PET-OMat-S (machine-learned potential) gives Ni$_3$P$_2$ (nickel phosphide) (P-4m2) a single-crystal elastic constant C44 of 32.59 GPa, a Poisson's ratio from the Hill-averaged bulk and shear moduli of 0.410, an aggregate compressional wave velocity V$_P$ of 5.761 km s⁻¹, an aggregate shear-wave velocity V$_S$ of 2.248 km s⁻¹ and a Debye characteristic temperature from elastic data of 329.2 K.

r2SCAN predicts that Mg2TaPt4Si3 (P-4m2) has a single-crystal elastic constant C44 of 22.56 GPa, a Poisson's ratio from the Hill-averaged bulk and shear moduli of 0.400, an aggregate compressional wave velocity V$_P$ of 4.435 km s⁻¹, an aggregate shear-wave velocity V$_S$ of 1.809 km s⁻¹ and a Debye characteristic temperature from elastic data of 237.7 K.

PET-OMat-S (machine-learned potential) gives BeCd$_4$S$_5$ (beryllium cadmium sulfide) (R3m) a single-crystal elastic constant C44 of 17.02 GPa, a Poisson's ratio from the Hill-averaged bulk and shear moduli of 0.386, an aggregate compressional wave velocity V$_P$ of 4.185 km s⁻¹, an aggregate shear-wave velocity V$_S$ of 1.803 km s⁻¹ and a Debye characteristic temperature from elastic data of 210.9 K.

SevenNet-0 (machine-learned potential) predicts that RuCoNi2Al6 (P3m1) has a single-crystal elastic constant C44 of 37.50 GPa, a Poisson's ratio from the Hill-averaged bulk and shear moduli of 0.359, an aggregate compressional wave velocity V$_P$ of 6.155 km s⁻¹, an aggregate shear-wave velocity V$_S$ of 2.890 km s⁻¹ and a Debye characteristic temperature from elastic data of 399.9 K.

PBEsol gives HfPtSi (hafnium platinum silicide) (P-62m) a single-crystal elastic constant C44 of 105.5 GPa, a Poisson's ratio from the Hill-averaged bulk and shear moduli of 0.307, an aggregate compressional wave velocity V$_P$ of 4.823 km s⁻¹, an aggregate shear-wave velocity V$_S$ of 2.545 km s⁻¹ and a Debye characteristic temperature from elastic data of 337.4 K.

PET-OMat-S (machine-learned potential) predicts that TiMnAu$_4$Zn$_2$ intermetallic (P4/mmm) has a single-crystal elastic constant C44 of 52.41 GPa, a Poisson's ratio from the Hill-averaged bulk and shear moduli of 0.423, an aggregate compressional wave velocity V$_P$ of 3.332 km s⁻¹, an aggregate shear-wave velocity V$_S$ of 1.217 km s⁻¹ and a Debye characteristic temperature from elastic data of 161.8 K.

SevenNet-0 (machine-learned potential) predicts that Hf$_4$Si$_2$CP (P-3m1) has a single-crystal elastic constant C44 of 109.2 GPa, a Poisson's ratio from the Hill-averaged bulk and shear moduli of 0.315, an aggregate compressional wave velocity V$_P$ of 5.046 km s⁻¹, an aggregate shear-wave velocity V$_S$ of 2.623 km s⁻¹ and a Debye characteristic temperature from elastic data of 339.7 K.

SevenNet-l3i5 (machine-learned potential) gives Sr2CdH6 (I4/mmm) (remark: doubtful: it relaxed to a cell whose proportions differ from the given one's by over 8%) a single-crystal elastic constant C44 of 25.97 GPa, a Poisson's ratio from the Hill-averaged bulk and shear moduli of 0.258, an aggregate compressional wave velocity V$_P$ of 3.989 km s⁻¹, an aggregate shear-wave velocity V$_S$ of 2.279 km s⁻¹ and a Debye characteristic temperature from elastic data of 319.0 K.